Formula; Symmetry; Case; Method; Remark; Result
trigonal Cs3Sb2Br9; P-3m1; +2% uniaxial strain along [1-100]; WC; -; "total energy per atom referenced to zero strain 0.678 meV/atom; uniaxial stress (tension positive) 0.290 GPa"
Hg₂Zn₅S₆Te; R3m; +2% biaxial strain parallel to (0001), zero out-of-plane strain; r²SCAN+D3(BJ); -; "total energy per atom referenced to zero strain 7.600 meV/atom; average in-plane stress (tensile positive) 2.776 GPa"
ordered Ga₀.₇₅Al₀.₂₅Sb₀.₂₅P₀.₂₅As₀.₅; Pm; (001) in-plane biaxial strain of +0.75%; GFN1-xTB (tight binding); -; "total energy per atom referenced to zero strain 1.003 meV/atom; average in-plane stress (tensile positive) 0.876 GPa"
Na2Ge2Se5; Cmcm; -2.4% uniaxial strain along [010]; MACE-MPA-0 (machine-learned potential); -; "total energy per atom referenced to zero strain 0.633 meV/atom; uniaxial stress (tension positive) -0.299 GPa"
BaSrTi2O6; Fm-3m; +3% biaxial strain in the (001) plane; rigid-ion Morse (force field); -; "total energy per atom referenced to zero strain 14.69 meV/atom; average in-plane stress (tensile positive) 6.026 GPa"
Fe₄Co₃Ni intermetallic; Im3̄m; [111] axis strained by +2%, remaining dimensions unchanged; PET-OMat-S (machine-learned potential); -; "total energy per atom referenced to zero strain 4.489 meV/atom; uniaxial stress (tension positive) 6.079 GPa"
ordered Hf₀.₂₅Zr₀.₇₅N; C2/m; -1% strain applied along the [100] axis; PET-MAD-S 1.6 (machine-learned potential); -; "total energy per atom referenced to zero strain 0.969 meV/atom; uniaxial stress (tension positive) -2.576 GPa"
Hg₂GeSe₄; I4̄; (100) in-plane biaxial strain of +1%; CHGNet 0.3.0+D3(BJ) (machine-learned potential); -; "total energy per atom referenced to zero strain 0.399 meV/atom; average in-plane stress (tensile positive) 0.221 GPa"
B33 CuZr; -; +1% strain applied along the [001] axis; MEAM (force field); doubtful: it relaxed to a cell whose proportions differ from the given one's by over 8%; "total energy per atom referenced to zero strain 0.424 meV/atom; uniaxial stress (tension positive) 0.781 GPa"
HfSi₂N₄; Cc; -1.2% strain applied along the [100] axis; DFT (PBE); -; "total energy per atom referenced to zero strain 1.285 meV/atom; uniaxial stress (tension positive) -3.187 GPa"
ordered Sn₀.₅Ge₀.₅O₂; -; 2D slab, uniaxial strain of -0.8% parallel to the shortest primitive vector; DFT (PBEsol); -; "total energy per atom referenced to zero strain 0.813 meV/atom; in-plane uniaxial stress (+ tensile, − compressive) -1.115 N/m"
ordered PbS₀.₅Se₀.₅; P4/mmm; +2.4% biaxial strain parallel to (110), zero out-of-plane strain; PET-OMat-S (machine-learned potential); -; "total energy per atom referenced to zero strain 12.44 meV/atom; average in-plane stress (tensile positive) 2.646 GPa"
wurtzite GaAs; P6₃mc; (101̄0) in-plane biaxial strain of +1%; MACE-MPA-0 (machine-learned potential); -; "total energy per atom referenced to zero strain 1.819 meV/atom; average in-plane stress (tensile positive) 1.207 GPa"
Mg₂ZnO₃ (magnesium zinc oxide); P3̄m1; (0001) in-plane biaxial strain of -1.2%; DFT-LDA; -; "total energy per atom referenced to zero strain 3.323 meV/atom; average in-plane stress (tensile positive) -4.867 GPa"
ordered Si₀.₅Sn₀.₅; R3m; (0001) in-plane biaxial strain of -2%; PET-OMat-S (machine-learned potential); -; "total energy per atom referenced to zero strain 8.969 meV/atom; average in-plane stress (tensile positive) -2.667 GPa"
PtPdNi₂Ge₄ (platinum palladium nickel germanide); Pm; (001) in-plane biaxial strain of +1%; PET-OMat-S (machine-learned potential); -; "total energy per atom referenced to zero strain 1.575 meV/atom; average in-plane stress (tensile positive) 1.609 GPa"
ordered Sn₀.₅Ge₀.₅O; P4/nmm; (001) in-plane biaxial strain of +1.6%; r²SCAN+rVV10; -; "total energy per atom referenced to zero strain 4.988 meV/atom; average in-plane stress (tensile positive) 3.453 GPa"
ScPO₄; I4̄; (001) in-plane biaxial strain of +0.8%; DFT (PBE); -; "total energy per atom referenced to zero strain 0.469 meV/atom; average in-plane stress (tensile positive) 0.421 GPa"
MoCo2; Fd-3m; +1.5% uniaxial strain along [001], other dimensions held; EAM (force field); -; "total energy per atom referenced to zero strain 2.223 meV/atom; uniaxial stress (tension positive) 3.614 GPa"
ordered W₀.₅Mo₀.₅Se₂; -; 2D slab, uniaxial strain of +1.6% parallel to the shortest primitive vector; DFT (PBEsol); -; "total energy per atom referenced to zero strain 2.692 meV/atom; in-plane uniaxial stress (+ tensile, − compressive) 1.775 N/m"
Pt2Ni3Cu5; C2/m; +1.5% uniaxial strain along [100]; PET-OMat-S (machine-learned potential); -; "total energy per atom referenced to zero strain 1.809 meV/atom; uniaxial stress (tension positive) 3.123 GPa"
C54 TiSi₂; Fddd; +2% biaxial strain parallel to (001), zero out-of-plane strain; DFT-LDA; doubtful; total energy per atom referenced to zero strain 11.47 meV/atom
wurtzite InAs; -; (0001) in-plane biaxial strain of +1%; r2SCAN meta-GGA; -; "total energy per atom referenced to zero strain 2.047 meV/atom; average in-plane stress (tensile positive) 1.212 GPa"
zinc-blende AlN; -; (111) in-plane biaxial strain of -1%; PBE+D3(BJ)-ATM; -; "total energy per atom referenced to zero strain 3.289 meV/atom; average in-plane stress (tensile positive) -5.119 GPa"
ordered In₀.₂₅Al₀.₇₅P₀.₂₅As₀.₇₅; Pm; -1.6% strain applied along the [001] axis; GFN1-xTB (tight binding); -; "total energy per atom referenced to zero strain 0.865 meV/atom; uniaxial stress (tension positive) -0.760 GPa"
ZrSiO₄; F4̄3m; (110) in-plane biaxial strain of -1.5%; DFT (PBEsol); -; "total energy per atom referenced to zero strain 3.407 meV/atom; average in-plane stress (tensile positive) -1.517 GPa"
ZnSn₂GeO₄; Cm; (100) in-plane biaxial strain of -1.2%; DFT (PBE); -; "total energy per atom referenced to zero strain 2.253 meV/atom; average in-plane stress (tensile positive) -1.569 GPa"
NiCu₅ intermetallic; P4/mmm; +0.5% strain applied along the [100] axis; PET-OMat-S (machine-learned potential); -; "total energy per atom referenced to zero strain 0.134 meV/atom; uniaxial stress (tension positive) 0.706 GPa"
tsumoite (BiTe); -; (0001) in-plane biaxial strain of -1.2%; PBE+D3(BJ); -; "total energy per atom referenced to zero strain 1.943 meV/atom; average in-plane stress (tensile positive) -0.782 GPa"
Cs₂SbCl₆; I4₁/amd; (100) in-plane biaxial strain of -4.5%; DFT (PBEsol); -; "total energy per atom referenced to zero strain 10.54 meV/atom; average in-plane stress (tensile positive) -1.321 GPa"
ordered W₀.₅Mo₀.₅SSe; Cm; (100) in-plane biaxial strain of +0.5%; PBE+D3(BJ); -; "total energy per atom referenced to zero strain 0.623 meV/atom; average in-plane stress (tensile positive) 1.261 GPa"
FePt₂Ni intermetallic; P4/mmm; [001] axis strained by +2%, remaining dimensions unchanged; SevenNet-0 (machine-learned potential); -; "total energy per atom referenced to zero strain 3.636 meV/atom; uniaxial stress (tension positive) 4.355 GPa"